Calculated properties

According to GGA-PBEsol, MnTiVSe4 (P1, No. 1) (remark: doubtful: it relaxed to a cell whose proportions differ from the given one's by over 8%) has a density of states N(E) averaged over approximately E_F ± 0.4 eV of 0.551 states/eV per atom and a largest atomic spin magnetic moment of 3.713 μ_B.

According to GAM, Sc6TaO12 (R-3, No. 148) has a density of states N(E) averaged over approximately E_F ± 0.4 eV of 0.599 states/eV per atom.

At the r²SCAN level, a neutral Au-on-Ga antisite defect (Au_Ga) (next to 4 Au and 6 Cu) in Au3Cu7Ga4 (P-1, No. 2) (28-atom cell) shows a density of states N(E) averaged over approximately E_F ± 0.4 eV of 0.283 states/eV per atom.

According to HISS, SrCaGaSi (Amm2) has a density of states N(E) averaged over approximately E_F ± 0.4 eV of 0.258 states/eV per atom.

At the r2SCAN+SOC level, a neutral La vacancy (V_La) (next to 1 La, 12 Ni and 3 Y) in La3YNi8 (Cm, No. 8) (36-atom cell) shows a density of states N(E) averaged over approximately E_F ± 0.4 eV of 0.681 states/eV per atom.

At the GGA-PBEsol level, a Bi-on-Ge substitution (Bi_Ge) (5-fold site) in Y2TaPt4Ge3 (C222, No. 21) (1 in 9) shows a density of states N(E) averaged over approximately E_F ± 0.4 eV of 0.541 states/eV per atom.

According to GGA-PBEsol, a neutral Nb-on-Ti antisite in TiNbFe4 (F-43m) (24-atom cell) has a density of states N(E) averaged over approximately E_F ± 0.4 eV of 1.317 states/eV per atom, a degree of spin polarisation around E_F of -7.83 %, a total magnetization of the cell of 12.01 μ_B and a largest atomic spin magnetic moment of 0.978 μ_B.

According to GGA-PBEsol, a neutral Sn self-interstitial (Sn_i) in Y4InSnC2 (P-6m2, No. 187) (32-atom cell) has a density of states N(E) averaged over approximately E_F ± 0.4 eV of 0.438 states/eV per atom.